DFT results

cubic TiCu3 (No. 221) (fixed TiPd3 cell) was studied in LDA, where its lowest optical phonon at the zone centre (negative if imaginary) equals 86.86 cm⁻¹. tetragonal KNa2VO4 (No. 121) was studied in r²SCAN, where its formation energy equals -2.36 eV/atom. tetragonal Al2SiS (No. 122) (uniaxial strain ε = -1% along [100]) was studied in PBE0, where its calculated band gap equals 2.37 eV. tetragonal AgRu7 (No. 123) was studied in GGA-PBEsol (remark: without LO-TO splitting), where its highest zone-center phonon equals 245 cm-1.